Calculated properties

chlorinated monoclinic HfO2(-111), with 2.3 terminal Cl and 6.9 bridging Cl per nm², reaction Mo(CO)6 → Mo(CO)5* + CO, 1.31 nm² cell, gas at 10 Pa
functional: transition-state theory on rev-vdW-DF2//r2SCAN+rVV10
remark: this method missed its lab check on sticking probabilities; includes the strain of a crowded layer
log₁₀ of the net reaction rate per surface site (s⁻¹) at 150 °C, side reactions ignored: -12.6
log₁₀ of the net reaction rate per surface site (s⁻¹) at 250 °C, side reactions ignored: -9.9
log₁₀ of the net reaction rate per surface site (s⁻¹) at 350 °C, side reactions ignored: -8.1
log₁₀ of the net reaction rate per surface site (s⁻¹) at 450 °C, side reactions ignored: -6.8